crystal  symmetry  method  result
CuZn3O(PO4)2  C2/m  r²SCAN  average volume per atom 11 Å3/atom
orthorhombic InSc₂Se₄  Cmcm  r²SCAN  ε″ (interband, 3 eV) 13; ε″ (interband, 5 eV) 8.4
tetragonal Cu₂TaZn  P4mm  r²SCAN  maximum ρλ over the transport axes 9.74 ×10⁻¹⁶ Ω m²
cubic KPd₄Sr  F-43m  r²SCAN  ε″ (interband, 3 eV) 8.2; ε″ (interband, 5 eV) 4.7
monoclinic GaTaO₄ (gallium tantalate)  C2/m  r²SCAN  modulus of rigidity 59.0 GPa; modulus of elasticity 160 GPa; ν 0.36; crystal density 6.98 g/cm^3; K 188 GPa; universal elastic anisotropy index 0.40
orthorhombic Cl₃KTl₂  Immm  r²SCAN+rVV10 shifted to the HSE06 gap  a-axis refractive index at 589 nm 1.96; real part of the refractive index for E ∥ b at 589 nm 2.01; c-axis refractive index at 589 nm 1.97
monoclinic Br₆NpSr  C2/m  r²SCAN+rVV10  heat of formation -1.9 eV/atom
Cs2AuBr  P4/mmm  r²SCAN+rVV10 shifted to the HSE06 gap  static index of refraction (electronic only) 2.09; optical permittivity ε_opt 4.37; real refractive index (589 nm) 2.24; birefringence in the long-wavelength limit 0.046; Δn at 589 nm 0.098; Abbe no. 8.6
triclinic C₂₂H₃₀CdCl₂N₁₀O₆S₂  P-1  r²SCAN+rVV10  NN C–S separation 1.70 Å; NN H–Cl separation 2.22 Å; NN Cd–O separation 2.34 Å
tetragonal LaN₄Rb₂Re  I-4  r²SCAN shifted to the HSE06 gap  static index of refraction (electronic only) 2.25; optical permittivity ε_opt 5.04; real refractive index (589 nm) 2.40; birefringence in the long-wavelength limit 0.057; Δn at 589 nm 0.075; Abbe no. 9.7
orthorhombic Al₄AuRhSr₂  Amm2  r²SCAN  density of states at the Fermi level 0.43 per eV per atom
CsSb4O6I  P6/mmm  r²SCAN+rVV10  energy separation between the two highest valence bands 0.56 eV